First-principles data

- GaAl4As4Sb (space group I-4m2): hybrid DFT (HSE06) computed band gap 1.66 eV
- PbCs$_2$Cl$_2$At$_2$ (space group I4/mmm, #139): HSE12s computed band gap 2.97 eV
- Cd$_2$RaSb$_2$ (space group P$\bar{3}$m1, #164), using the RaCd$_2$As$_2$ cell parameters: AM05+SOC (remark: doubtful: the gap is so narrow that the bands may be crossed or inverted) computed band gap 0.02 eV
- AgSc$_5$Se$_8$ (space group F$\bar{4}$3m, #216): B1WC computed band gap 2.12 eV